{"compound": "Co1 Ge1 Ru1 Si1", "space_group": "P21", "method": "DFT-LDA", "remark": "doubtful: the average over energy may be far from the value at the Fermi level itself, and can even change the other way", "spin polarisation near the Fermi level [%]": -11.17}
{"compound": "Co2 O6 Pb1 Zr1", "space_group": "P4/mmm", "method": "DFT (PBEsol)", "remark": "doubtful", "spin polarisation near the Fermi level [%]": -25.64, "maximum local spin moment [μB]": 0.193}
{"compound": "Fe5Co4Pd", "space_group": "P4/mmm", "method": "DFT (PBEsol)", "spin polarisation near the Fermi level [%]": -58.43, "maximum local spin moment [μB]": 2.813}
{"compound": "Cd1 Co1 O3", "space_group": "Pnma", "method": "LAK", "remark": "doubtful: differences from other cells or methods may come from unequal k-meshes, smearings or other settings", "spin polarisation near the Fermi level [%]": -34.55}
{"compound": "SrNdV2O5", "space_group": "P4/mmm", "method": "r2SCAN+rVV10", "spin polarisation near the Fermi level [%]": 83.06, "maximum local spin moment [μB]": 2.809}
{"compound": "Co1 Sb2 Te4", "system": "two-dimensional crystal, in-plane ε_xx = ε_yy = -0.75%", "method": "DFT (PBE)", "spin polarisation near the Fermi level [%]": 62.34, "maximum local spin moment [μB]": 0.899, "ΔE vs. the undeformed cell [meV atom⁻¹]": 0.895, "mean in-plane stress (σ_xx + σ_yy)/2 (negative in compression) [N/m]": -0.897}
{"compound": "Ge3 V1", "space_group": "Pm-3n", "method": "DFT (r2SCAN)", "remark": "doubtful", "spin polarisation near the Fermi level [%]": -12.00}
{"compound": "Ca1 O6 Ru2 Sr1", "space_group": "P4/mmm", "system": "at p = 8 GPa", "method": "DFT (r2SCAN)", "spin polarisation near the Fermi level [%]": -77.28}
{"compound": "Co3 Ge2 Si1 Ti3", "space_group": "P-62m", "method": "PW91", "spin polarisation near the Fermi level [%]": 9.93, "maximum local spin moment [μB]": 0.210}
{"compound": "Al1 Ce2 O6 Ru1", "space_group": "P4/mmm", "method": "DFT (PBEsol)", "spin polarisation near the Fermi level [%]": 82.35, "maximum local spin moment [μB]": 0.821}
{"compound": "Cu1 Mg4 O5", "space_group": "I4/m", "method": "DFT (PBE)", "remark": "doubtful", "spin polarisation near the Fermi level [%]": -92.92}
{"compound": "MgOsO3", "space_group": "R-3", "method": "DFT (PBE)", "remark": "doubtful", "spin polarisation near the Fermi level [%]": 64.29}
{"compound": "La3FeAl2O9", "space_group": "P4/mmm", "system": "-1.5% uniaxial strain along [001]", "method": "DFT (PBE)", "remark": "doubtful: the k-mesh, or the interpolation on it, may be too coarse", "spin polarisation near the Fermi level [%]": -62.77, "maximum local spin moment [μB]": 2.118}
{"compound": "Fe3 Pb1 Sn1", "space_group": "R-3m", "system": "[0001], [1-100] shear strain component = +5.4%", "method": "DFT (PBE)", "remark": "doubtful", "spin polarisation near the Fermi level [%]": -3.68}
{"compound": "Co1 Se2", "space_group": "Pa-3", "system": "constrained to the CoTe2 lattice", "method": "DFT (PBEsol)", "spin polarisation near the Fermi level [%]": 22.08, "maximum local spin moment [μB]": 1.040}
{"compound": "CoPtGeSi", "space_group": "Pmm2", "method": "MS2", "remark": "doubtful", "spin polarisation near the Fermi level [%]": -33.89}
{"compound": "O6 Ru1 Sr2 Zr1", "space_group": "P4/mmm", "system": "at p = 2 GPa", "method": "RPBE", "spin polarisation near the Fermi level [%]": -51.54}
{"compound": "Fe1 Mn1 Pt2", "space_group": "P2/m", "system": "constrained to the MnFeCo2 lattice", "method": "DFT (PBE)", "spin polarisation near the Fermi level [%]": -8.02, "maximum local spin moment [μB]": 2.453}
{"compound": "In1 Mn3 N1", "space_group": "Pm-3m", "method": "AM05", "spin polarisation near the Fermi level [%]": -42.75, "maximum local spin moment [μB]": 1.085}
{"compound": "Co1 Cu1 W6", "space_group": "Pm-3", "method": "WC", "spin polarisation near the Fermi level [%]": -22.43, "maximum local spin moment [μB]": 0.834}
{"compound": "Ca2 O6 Ti1 V1", "space_group": "P4/mmm", "system": "at p = 3 GPa", "method": "DFT (PBEsol)", "spin polarisation near the Fermi level [%]": 35.52}
{"compound": "Cd5 Co1 O6", "space_group": "P3m1", "method": "DFT (PBEsol)", "spin polarisation near the Fermi level [%]": -83.27, "maximum local spin moment [μB]": 2.584}
{"compound": "O6 Ru1 Sr2 Ti1", "space_group": "P4/mmm", "system": "at p = 6 GPa", "method": "optB88-vdW", "remark": "doubtful", "spin polarisation near the Fermi level [%]": 19.41, "maximum local spin moment [μB]": 0.396}
{"compound": "Co4 N4 Os1", "space_group": "P-43m", "system": "constrained to the Mg4OsN4 lattice", "method": "DFT (PBE)", "spin polarisation near the Fermi level [%]": -36.82, "maximum local spin moment [μB]": 1.869}